formula  space group  theory  result
SrCuSn4  P21/m  r²SCAN  occupation n_3d per Cu atom 9.7; occupied Cu 3d band center relative to the Fermi level -3.51 eV; occupation n_5s per Sn atom 1.6; occupied Sn 5s band center relative to the Fermi level -6.91 eV; occupation n_5p per Sn atom 2.8; occupied Sn 5p band center relative to the Fermi level -2.72 eV
BaPd2Sb2  P21/m  r2SCAN+rVV10  occupation n_5p per Sb atom 3.7; occupied Sb 5p band center relative to the Fermi level -3.09 eV
C25H20N2O8  P1  r2SCAN+rVV10  occupation n_2p per N atom 1.8; barycentre of the filled part of the N 2p band referenced to the valence band edge E_v -8.23 eV
RbTlHfS3  P21/m  r2SCAN+rVV10  occupation n_3p per S atom 4.8; barycentre of the filled part of the S 3p band referenced to the valence band edge E_v -2.31 eV
Mg2Ni3As  P63/mmc  r²SCAN  occupation n_3d per Ni atom 8.9; occupied Ni 3d band center relative to the Fermi level -1.99 eV; occupation n_4s per As atom 1.7; occupied As 4s band center relative to the Fermi level -12.32 eV; occupation n_4p per As atom 4.2; occupied As 4p band center relative to the Fermi level -5.04 eV
CaYGa2  P4/mmm  r²SCAN  occupation n_4d per Y atom 2.1; occupied Y 4d band center relative to the Fermi level -2.25 eV; occupation n_4s per Ga atom 1.4; occupied Ga 4s band center relative to the Fermi level -6.14 eV; occupation n_4p per Ga atom 2.4; occupied Ga 4p band center relative to the Fermi level -1.78 eV
Ba8BiSb3I4  R-3m  r2SCAN+rVV10  occupation n_5p per Ba atom 6.0; barycentre of the filled part of the Ba 5p band referenced to the valence band edge E_v -13.33 eV; occupation n_6s per Bi atom 1.8; barycentre of the filled part of the Bi 6s band referenced to the valence band edge E_v -8.89 eV; occupation n_6p per Bi atom 5.0; barycentre of the filled part of the Bi 6p band referenced to the valence band edge E_v -0.38 eV
Nb4VRu  P4/mmm  r²SCAN  occupation n_4d per Nb atom 4.2; occupied Nb 4d band center relative to the Fermi level -2.12 eV; occupation n_3d per V atom 3.9; occupied V 3d band center relative to the Fermi level -1.22 eV; occupation n_4d per Ru atom 7.3; occupied Ru 4d band center relative to the Fermi level -3.11 eV
ZnSiP  Cm  r2SCAN+rVV10  occupation n_3d per Zn atom 10; occupied Zn 3d band center relative to the Fermi level -7.87 eV; occupation n_3p per Si atom 2.7; occupied Si 3p band center relative to the Fermi level -4.78 eV; occupation n_3p per P atom 4.4; occupied P 3p band center relative to the Fermi level -3.84 eV
Sr2MnMoO6  P1  r2SCAN+U  occupation n_3d per Mn atom 5.0; barycentre of the filled part of the Mn 3d band referenced to the valence band edge E_v -3.74 eV; occupation n_4d per Mo atom 3.4; barycentre of the filled part of the Mo 4d band referenced to the valence band edge E_v -5.76 eV; occupation n_2p per O atom 5.1; barycentre of the filled part of the O 2p band referenced to the valence band edge E_v -4.06 eV
(C8H14N2)Br2  P-1  r2SCAN+rVV10  occupation n_2p per C atom 2.9; barycentre of the filled part of the C 2p band referenced to the valence band edge E_v -4.68 eV; occupation n_1s per H atom 0.6; barycentre of the filled part of the H 1s band referenced to the valence band edge E_v -6.07 eV; occupation n_2p per N atom 3.9; barycentre of the filled part of the N 2p band referenced to the valence band edge E_v -7.68 eV
Ba2Ga2Ge2P  C2/m  r²SCAN  occupation n_5p per Ba atom 5.9; occupied Ba 5p band center relative to the Fermi level -14.08 eV; occupation n_4s per Ga atom 1.3; occupied Ga 4s band center relative to the Fermi level -6.48 eV; occupation n_4p per Ga atom 2.1; occupation n_4s per Ge atom 1.5
HfZr3Cu4  Cm  r²SCAN  occupation n_5d per Hf atom 3.2; occupied Hf 5d band center relative to the Fermi level -2.01 eV; occupation n_4d per Zr atom 3.2; occupied Zr 4d band center relative to the Fermi level -1.87 eV; occupation n_3d per Cu atom 9.6; occupied Cu 3d band center relative to the Fermi level -3.66 eV
K2Fe(PO4)2  P-3  r2SCAN+U  occupation n_3p per K atom 6.0; barycentre of the filled part of the K 3p band referenced to the valence band edge E_v -11.30 eV; occupation n_3d per Fe atom 5.6; barycentre of the filled part of the Fe 3d band referenced to the valence band edge E_v -5.72 eV; occupation n_3p per P atom 1.0; barycentre of the filled part of the P 3p band referenced to the valence band edge E_v -4.68 eV
PbY2I2  R-3m  r2SCAN+rVV10  occupation n_6s per Pb atom 1.5; barycentre of the filled part of the Pb 6s band referenced to the valence band edge E_v -8.52 eV; occupation n_6p per Pb atom 3.3; barycentre of the filled part of the Pb 6p band referenced to the valence band edge E_v -1.42 eV; occupation n_4d per Y atom 1.9; occupation n_5p per I atom 5.3
NbPt9Al2  P4/mmm  r²SCAN  occupation n_4d per Nb atom 4.0; occupied Nb 4d band center relative to the Fermi level -4.10 eV; occupation n_5d per Pt atom 8.9; occupied Pt 5d band center relative to the Fermi level -3.83 eV; occupation n_3p per Al atom 2.1; occupied Al 3p band center relative to the Fermi level -5.12 eV
CeEuCu4Si4  P4/mmm  r²SCAN  occupation n_5d per Ce atom 2.6; occupied Ce 5d band center relative to the Fermi level -2.90 eV; occupation n_4f per Ce atom 1.1; occupied Ce 4f band center relative to the Fermi level -0.48 eV; occupation n_5d per Eu atom 2.1; occupied Eu 5d band center relative to the Fermi level -3.41 eV
KSn(C2O4)F  P21/c  r2SCAN+rVV10  occupation n_2p per C atom 1.9; barycentre of the filled part of the C 2p band referenced to the valence band edge E_v -7.13 eV; occupation n_2p per O atom 4.7; barycentre of the filled part of the O 2p band referenced to the valence band edge E_v -4.10 eV; occupation n_2p per F atom 5.7; barycentre of the filled part of the F 2p band referenced to the valence band edge E_v -3.74 eV
RaIn2O4  P21/m  r²SCAN  occupation n_5s per In atom 0.6; barycentre of the filled part of the In 5s band referenced to the valence band edge E_v -4.28 eV; occupation n_5p per In atom 0.7; barycentre of the filled part of the In 5p band referenced to the valence band edge E_v -2.54 eV; occupation n_2p per O atom 5.1; barycentre of the filled part of the O 2p band referenced to the valence band edge E_v -1.50 eV
GaSn5Te6  C2/m  r2SCAN+rVV10  occupation n_5s per Te atom 1.8; occupied Te 5s band center relative to the Fermi level -11.37 eV; occupation n_5p per Te atom 4.3; occupied Te 5p band center relative to the Fermi level -2.92 eV
Sc3MgAl12  P4/mmm  r²SCAN  occupation n_3d per Sc atom 2.2; occupied Sc 3d band center relative to the Fermi level -2.16 eV; occupation n_3p per Al atom 2.2; occupied Al 3p band center relative to the Fermi level -3.74 eV
Ni2MnSe6  C2/m  r2SCAN+rVV10  occupation n_3d per Ni atom 8.6; occupied Ni 3d band center relative to the Fermi level -3.01 eV; occupation n_3d per Mn atom 5.3; occupied Mn 3d band center relative to the Fermi level -3.58 eV; occupation n_4p per Se atom 4.4; occupied Se 4p band center relative to the Fermi level -3.47 eV
Th2PON  P3m1  r²SCAN  occupation n_2p per O atom 4.7; barycentre of the filled part of the O 2p band referenced to the valence band edge E_v -4.18 eV; occupation n_2p per N atom 3.9; barycentre of the filled part of the N 2p band referenced to the valence band edge E_v -2.04 eV
V2Mo3  R-3m  r²SCAN  occupation n_3d per V atom 3.8; occupied V 3d band center relative to the Fermi level -1.73 eV; occupation n_4d per Mo atom 5.3; occupied Mo 4d band center relative to the Fermi level -2.43 eV
MgAu8In2  Immm  r²SCAN  occupation n_5d per Au atom 9.7; occupied Au 5d band center relative to the Fermi level -4.71 eV; occupation n_5s per In atom 1.4; occupied In 5s band center relative to the Fermi level -5.77 eV; occupation n_5p per In atom 2.3; occupied In 5p band center relative to the Fermi level -3.90 eV
Ti3Nb2Pt  Cmmm  r²SCAN  occupation n_3d per Ti atom 2.8; occupied Ti 3d band center relative to the Fermi level -1.52 eV; occupation n_4d per Nb atom 4.5; occupied Nb 4d band center relative to the Fermi level -1.56 eV; occupation n_5d per Pt atom 8.8; occupied Pt 5d band center relative to the Fermi level -4.29 eV
Sr2ScPt3As4  P-4m2  r²SCAN  occupation n_3d per Sc atom 1.9; occupied Sc 3d band center relative to the Fermi level -2.24 eV; occupation n_5d per Pt atom 9.0; occupied Pt 5d band center relative to the Fermi level -3.62 eV; occupation n_4s per As atom 1.7; occupied As 4s band center relative to the Fermi level -11.52 eV
Ti3RhIr2  Cmmm  r²SCAN  occupation n_3d per Ti atom 2.8; occupied Ti 3d band center relative to the Fermi level -2.77 eV; occupation n_4d per Rh atom 8.3; occupied Rh 4d band center relative to the Fermi level -3.37 eV; occupation n_5d per Ir atom 8.0; occupied Ir 5d band center relative to the Fermi level -3.70 eV
Sc3IrGa2AlGe2  Amm2  r²SCAN  occupation n_4p per Ge atom 3.2; occupied Ge 4p band center relative to the Fermi level -3.55 eV
CuCrSnSe4  Imma  r²SCAN  occupation n_5p per Sn atom 2.0; occupation n_4p per Se atom 4.6; barycentre of the filled part of the Se 4p band referenced to the valence band edge E_v -3.11 eV
Ca3Co4Sn13  Pm-3n  r²SCAN  occupation n_3d per Co atom 8.1; occupied Co 3d band center relative to the Fermi level -1.53 eV; occupation n_5s per Sn atom 1.6; occupied Sn 5s band center relative to the Fermi level -7.15 eV; occupation n_5p per Sn atom 2.7; occupied Sn 5p band center relative to the Fermi level -3.20 eV
CoGaCrO4  P4122  r2SCAN+U  occupation n_3d per Co atom 7.2; barycentre of the filled part of the Co 3d band referenced to the valence band edge E_v -2.70 eV; occupation n_4s per Ga atom 0.5; barycentre of the filled part of the Ga 4s band referenced to the valence band edge E_v -6.37 eV; occupation n_4p per Ga atom 0.7; barycentre of the filled part of the Ga 4p band referenced to the valence band edge E_v -4.74 eV